First-principles data

- RbK2CuSi4 in Ama2: r²SCAN density 2.38 g/cm³, energy above competing phases 20 meV/atom, cohesive energy 3.22 eV/atom
- CaYCo4B4 in P4/mmm: r²SCAN volume 12 Å³/atom
- KGe5As3P4 in Pmc21: r2SCAN+rVV10 volume 27 Å³/atom
- MgCuAs in Pnma: r²SCAN energy of formation -0.4 eV/atom
- A15 Mo3Al in Pm-3n: isotropic Eliashberg theory in PBEsol superconducting temperature by isotropic Eliashberg theory 0.0 K; vs expt.: superconducting temperature 0.58 K
- orthorhombic PtSi: r²SCAN share of sunlight that a flat surface absorbs 52 %, plasmonic quality −ε1/ε2 at 633 nm 0.00, reflectance at 633 nm 40 %, transmittance of daylight through a film 10 nm thick 32 %, contrast of the reflectance between polarisations at 633 nm 5 points, ratio of the second-greatest to the greatest of the three principal plasma energies 0.99
- LiIn3Br6 in P21/c: HSE06 computed least direct gap 2.30 eV
- TiO(OH)2 in Imm2: r2SCAN+rVV10 volume 9 Å³/atom
- Mg2ZnAs2 in I-42d: r²SCAN least direct gap in r2SCAN, from whose bands the model starts 1.46 eV
- K2BrCl5 in R-3m: HSE06, on the structure from r2SCAN+rVV10 electronic permittivity in HSE06 3.30
- CsKLi12S7 in P-6, gap: G0W0: the Bethe-Salpeter equation (on r2SCAN's bands) binding energy of the lowest singlet exciton by the Bethe-Salpeter equation 0.473 eV, height of the first bright exciton above the lowest singlet 25 meV, separation of the lowest singlet from the first that isn't dark 0.000 meV, total oscillator strength of the first bright exciton 1.52 per nm³, best-polarised oscillator strength of the first bright exciton 2.3 per nm³, height of the lowest singlet exciton above the lowest triplet 66.9 meV
- ReTc3 in Pm-3m: derived from r2SCAN and from Eliashberg theory (on PBEsol's linear response) thermodynamic critical field at 0 K 299 mT
- PrAgAs2 in Pnma: PBEsol mean linear thermal expansion at 300 K in the full quasi-harmonic approximation by PBEsol 12.9 10⁻⁶/K, share of the other modes' expansion at 300 K that stiffening modes cancel, by PBEsol 1 %, mismatch with 21 × 10⁻⁶/K of the mean linear thermal expansion at 300 K by PBEsol 8.9 10⁻⁶/K
- NaScTi2O6 in Pmc21: HSE06 volume 10 Å³/atom
- CsNd2CuSe4 in Cmcm: r²SCAN (remark: 4f moments left out) net moment 0.0 μB/atom
- CsNb2HO5 in Pna21, gap: HSE06, wavelength: 589, thickness: 500: r2SCAN with independent particles and HSE06's gap, at 589 nm refractive index at 589 nm, if that lies below the direct gap 2.19, birefringence at 589 nm, if that lies below the direct gap 0.052